First-principles data

[DFT-r2SCAN] Ba2W3O10 in C2/m: volumetric mass density = 8.07 g/cc, signed distance to the hull of all other phases (positive above) = 53 meV atom⁻¹, cohesive energy = 6.43 eV atom⁻¹, total density of states (TDOS) at EF = 0.04 per eV per atom
[DFT-r2SCAN] Ca4Bi3 in I-43d: volume = 32 Å3/atom
[r2SCANh] ordered Mg0.5Hg0.5Sn0.5Si0.5P2 in I-4: optical permittivity ε_opt = 9.43, lowest optical phonon frequency ω_opt(Γ) = 58 cm-1, frequency of the highest optical mode at the Γ point (LO–TO splitting included) = 488 cm-1
[DFT-r2SCAN] Na4IrO4 in I4/m: phonon mean-free-path at a normalised accumulated thermal conductivity of 0.5 at 300 K (Peierls–Boltzmann equation, r²SCAN) = 18.5 nm, r2SCAN BTE 4ph share of heat-carrying phonon scattering at T = 300 K = 12.4 %
[HSE06+D3] RhTe6Br3 in R-3c: calculated band-gap energy = 1.7 eV
[r2SCAN+rVV10] MgZn2Te3 in Cc, (010) surface: surface energy = 0.4 J/m^2
[PBEsol, with HSE06's band energies] defect chalcopyrite CdGa2S4: weighted electron mobility μ(m*_DOS/me)^(3/2) = 31 cm² V⁻¹ s⁻¹, μe along c = 250 cm² V⁻¹ s⁻¹
[DFT-r2SCAN] Cu2MgGeSe4 in I-4: volumetric mass density = 4.95 g/cc, signed distance to the hull of all other phases (positive above) = 25 meV atom⁻¹, cohesive energy = 3.51 eV atom⁻¹
[Boltzmann equation in r2SCAN, with Li's mass set to 1] LiGaGe-type LiZnSb, temperature: 300, mass of: Li, mass: 1.0: κl,avg (300 K, BTE, r2SCAN, mass of one element modified) = 4.12 W m⁻¹ K⁻¹, phonon thermal conductivity κph in the highest-κ direction at 300 K, from the Boltzmann equation with r2SCAN and a modified mass for one element = 4.65 W m⁻¹ K⁻¹, lowest directional κL at 300 K (r2SCAN, phonon BTE, mass of one element altered) = 3.86 W m⁻¹ K⁻¹, lattice thermal conductivity anisotropy κ_max/κ_min at 300 K with one element's mass changed (BTE, r2SCAN) = 1.20, orientationally averaged lattice thermal conductivity κl at 300 K with monoisotopic elements and mass substitution on one species (Peierls–Boltzmann equation, r2SCAN) = 4.17 W m⁻¹ K⁻¹, average frequency-normalised phonon broadening at 300 K from Boltzmann transport in r2SCAN with a modified mass for one element = 5.89 %
[Meep, on r2SCAN] Co21B6Sb2 in Fm-3m, gap: HSE06: mask-induced best-focus difference between two pitches = 6.2 nm, dense-line contrast of the mask = 95.7 %
[r2SCAN+rVV10] InAlSb2 in P-4m2: volumetric mass density = 5.04 g/cc, signed distance to the hull of all other phases (positive above) = 8 meV atom⁻¹, cohesive energy = 3.21 eV atom⁻¹
[DFT-HSE06] hexagonal perovskite Ba5Nb4O15, temperature: 300: highest principal lattice thermal conductivity at 300 K from the Peierls–Boltzmann equation with the HSE06 hybrid functional = 2.34 W m⁻¹ K⁻¹, isotropic average of κl at 300 K in the absence of isotopic disorder (HSE06 Boltzmann transport calculation) = 2.07 W m⁻¹ K⁻¹, four-phonon scattering fraction for heat-carrying phonons at 300 K (BTE, HSE06) = 10.8 %, MFP below which phonons contribute 50% of κ_lat at 300 K (HSE06, BTE) = 11.0 nm, HSE06 lattice thermal conductivity in the a direction at 300 K from the phonon BTE = 2.34 W m⁻¹ K⁻¹, lattice thermal conductivity along the b axis at 300 K from the Boltzmann transport equation with HSE06 = 2.34 W m⁻¹ K⁻¹
[Boltzmann equation in r2SCAN] CdAs2 in I4122: relative coherence contribution to the lattice thermal conductivity at 300 K (BTE, r2SCAN) = 2.63 %, anisotropy factor κ_lat(max)/κ_lat(min) at T = 300 K from the BTE with the r2SCAN meta-GGA = 1.87, smallest principal value of the lattice thermal conductivity tensor at 300 K from the Boltzmann transport equation with r²SCAN = 2.66 W m⁻¹ K⁻¹, mean ratio of phonon line width to phonon frequency at 300 K (DFT-BTE, r2SCAN) = 1.96 %, r2SCAN direction-averaged lattice thermal conductivity κL at 300 K = 3.4 W m⁻¹ K⁻¹
[Boltzmann equation in r2SCAN+rVV10, with Sr's mass set to 137.3] SrCaMgBi2 in Cmc21, temperature: 300, mass of: Sr, mass: 137.3: wave-like tunneling fraction of the lattice thermal conductivity at 300 K from the Boltzmann transport equation in r2SCAN with the mass of one element altered = 5.76 %, 4-phonon to total scattering rate ratio τ_4ph⁻¹/τ_tot⁻¹ for heat-carrying modes with one element's mass rescaled (phonon BTE, r2SCAN, 300 K) = 15.4 %, phonon MFP at 50% κL accumulation at 300 K from the r2SCAN BTE with the atomic mass of one element modified = 24.3 nm, lattice thermal conductivity along the a axis at 300 K from the Boltzmann transport equation in r2SCAN with the atomic mass of one element changed = 2.15 W m⁻¹ K⁻¹, phonon thermal conductivity along the b axis at T = 300 K from r²SCAN Boltzmann transport calculations with the mass of one atomic species modified = 1.48 W m⁻¹ K⁻¹, κL along c at 300 K (r2SCAN BTE, mass of one atomic species changed) = 1.00 W m⁻¹ K⁻¹
[Boltzmann equation in r2SCAN, with Sn's mass set to 207.2] BeZnSn2As4 in I-4, temperature: 300, mass of: Sn, mass: 207.2: κl,avg (300 K, BTE, r2SCAN, mass of one element modified) = 14.26 W m⁻¹ K⁻¹, phonon thermal conductivity κph in the highest-κ direction at 300 K, from the Boltzmann equation with r2SCAN and a modified mass for one element = 14.98 W m⁻¹ K⁻¹, lowest directional κL at 300 K (r2SCAN, phonon BTE, mass of one element altered) = 12.81 W m⁻¹ K⁻¹, lattice thermal conductivity anisotropy κ_max/κ_min at 300 K with one element's mass changed (BTE, r2SCAN) = 1.17, orientationally averaged lattice thermal conductivity κl at 300 K with monoisotopic elements and mass substitution on one species (Peierls–Boltzmann equation, r2SCAN) = 15.52 W m⁻¹ K⁻¹, average frequency-normalised phonon broadening at 300 K from Boltzmann transport in r2SCAN with a modified mass for one element = 0.43 %
[DFT-r2SCAN] Na4GaAl2Si3O12I in Cc, (111) surface (remark: perhaps lowered by a distortion): surface energy = 1.1 J/m^2
[DFT-r2SCAN] NaMg9Ag2 in I41/amd: magnetic moment per atom = 0.0 μ_B/atom
[r2SCANh] CuMg2InSe4 in Cm: magnetic moment per atom = 0.0 μ_B/atom
[DFT-r2SCAN] Rh7B3(0001) surface in P63mc: surface energy = 2.1 J/m^2
[r2SCAN+rVV10, with independent particles] anti-ThCr2Si2-type La2BiO2: film extinction coefficient at 193 nm = 1.34, thin-film refractive index (n) at λ = 193 nm = 1.82
[r2SCAN with the gap of HSE06, with independent particles] Lu5Re2O12 in C2/m, gap: HSE06, wavelength: 210, period: 109, width: 33, height: 163: thin-film refractive index (n) at λ = 210 nm = 2.10, film extinction coefficient at 210 nm = 0.53
[DFT-HSE06] AgCuHgGeS4 in I-4: calculated direct gap Eg^dir = 1.04 eV
[Boltzmann equation in r2SCAN+U] Ba2LaCu2NbO8 in Ima2, temperature: 300 (remark: without scattering by spins): isotropically averaged lattice contribution to the thermal conductivity at 300 K (DFT+U, r2SCAN functional) = 3.67 W m⁻¹ K⁻¹, lattice thermal conductivity along the least conductive direction at 300 K (BTE, r2SCAN+U) = 2.24 W m⁻¹ K⁻¹, κL,max/κL,min at 300 K from the r²SCAN+U phonon BTE = 1.97
[DFT-r2SCAN] ZnGa10O16 in R3m: shear modulus G = 82 GPa, Young's modulus (Y) = 214 GPa